Computed values

compound	space group	system	method	remark	result
ZnPt<sub>5</sub>Sc<sub>2</sub>	Pbam	-	DFT (r2SCAN)	-	density of states within about 0.4 eV of the Fermi energy 0.151 states/eV per atom
cubic perovskite NiRbF<sub>3</sub>	-	-	r²SCANh	-	computed widest gap in the density of states around E<sub>F</sub> 5.213 eV; computed electronic gap between occupied and empty levels 5.213 eV; maximum atom-resolved spin moment 1.774 μB
NiAlS2	I-42d	(110) surface, 3.7 Å film	DFT (PBEsol)	-	magnetic moment per atom 0.25 μB per atom
ZrHfGe<sub>2</sub>	Pmc2<sub>1</sub>	Pb-on-Ge substitution (Pb<sub>Ge</sub>) (next to 2 Ge, 4 Hf and 3 Zr), site fraction 1/16	hybrid DFT (HSE06)	doubtful: it includes the strain energy of another functional's geometry	substitution energy E<sub>sub</sub> 2.13 eV
Zn<sub>3</sub>Ti<sub>3</sub>N	Fd-3m	Co-on-Zn substitution (Co<sub>Zn</sub>) (6-fold site), site fraction 1/12	hybrid DFT (HSE06)	-	substitution energy E<sub>sub</sub> 0.99 eV
SnHgCu<sub>2</sub>Te<sub>4</sub>	I-42m	As-on-Sn substitution (As<sub>Sn</sub>), site fraction 1/4	DFT (LDA)	-	computed electronic gap between occupied and empty levels 0.000 eV
Cd<sub>2</sub>Ho	P6/mmm	-	SevenNet-l3i5 (machine-learned potential)	-	volume per atom 24.5 A^3/atom
1T-NbTe<sub>2</sub>	-	nanosheet, 1L nanosheet	HSE06+D3(BJ)	-	density of states within about 0.2 eV of the Fermi energy 0.613 states/eV per atom
CsFrTeCl<sub>6</sub>	F-43m	-	EV93	-	mean high-frequency relative permittivity 2.901; n<sub>avg</sub> (long-wavelength limit, mean over directions) 1.703; optical birefringence (extraordinary minus ordinary) 0.000
Cu<sub>2</sub>Ru<sub>3</sub>TaTi<sub>4</sub>(11-20) surface	R3m	6.5 Å thick	hybrid DFT (HSE06)	doubtful: it includes the strain energy of another functional's geometry	E<sub>surf</sub> 2.26 J/m2
Cr<sub>2</sub>TeO<sub>6</sub>	-	film with its surfaces parallel to the (001) planes, approx. thickness 9 Å, S instead of the outermost O	DFT (r2SCAN)	-	CBM depth below vacuum 5.88 eV
Mg<sub>2</sub>SiO<sub>4</sub>	P-3m1	Ni-on-Mg substitution (Ni<sub>Mg</sub>) (site 2 of 2), site fraction 1/12	hybrid DFT (HSE06)	-	unit-cell parameter a 5.944 Å; c lattice constant 4.777 Å; mean distance between the dopant and its 6 nearest neighbours 2.079 Å; relative change in volume per atom -0.167 %
Ge4Si11C	Pm	neutral Si vacancy (site 8 of 11), 32-atom cell	DFT (r2SCAN)	-	maximum host-atom displacement 0.408 Å
AlGaSrS<sub>4</sub>	P4/nbm	-	hybrid DFT (HSE06)	-	computed widest gap in the density of states around E<sub>F</sub> 3.757 eV; computed electronic gap between occupied and empty levels 3.757 eV
wolframite-type NbScO<sub>4</sub>	-	Se-on-O substitution (Se<sub>O</sub>) (next to 1 Nb and 2 Sc), site fraction 1/16	DFT (PBEsol)	-	unit-cell parameter a 4.976 Å; lattice parameter b 5.845 Å; c lattice constant 5.135 Å; mean distance between the dopant and its 3 nearest neighbours 2.544 Å; relative change in volume per atom 7.506 %
PtIrYSi<sub>2</sub>	P4/nmm	-	DFT (r2SCAN)	-	volume per atom 16.8 A^3/atom